Calculations on randomly placed In atoms on Si sites in CoSi2 (Fm-3m) (2.9 per 100 lattice sites, or 4% of the Si sites) with r2SCAN on PBEsol geometries yield a rough share of the projected density of states at the Fermi level (on Co) of 76 %, a rough share of the projected density of states at the Fermi level (on Si) of 20 % and a rough share of the projected density of states at the Fermi level (on In) of 4 %.

Calculations on a random distribution of W on the Ni sublattice of nickel disilicide (NiSi2) (Fm-3m, No. 225) (concentration 36% on the nickel sublattice, 12.1 per 100 sites overall) with r2SCAN on PBEsol geometries (remark: many defects may have changed form on relaxing; a cell changed shape, which a film might not allow; not fully relaxed) yield a rough share of the projected density of states at the Fermi level (on Ni) of 33 %, a rough share of the projected density of states at the Fermi level (on Si) of 24 % and a rough share of the projected density of states at the Fermi level (on W) of 44 %.

With r2SCAN on PBEsol geometries, we obtain for a random distribution of Ge on the Al sublattice of aluminium (Al) (Fm-3m, No. 225) (5.8 defects per 100 lattice sites) a rough share of the projected density of states at the Fermi level (on Al) of 87 % and a rough share of the projected density of states at the Fermi level (on Ge) of 13 %.

With r2SCAN on PBEsol geometries, we obtain for a random distribution of Ti on the Ir sublattice of iridium (Ir) (Fm-3m, No. 225) (5.8 defects per 100 lattice sites) a rough share of the projected density of states at the Fermi level (on Ir) of 97 % and a rough share of the projected density of states at the Fermi level (on Ti) of 3 %.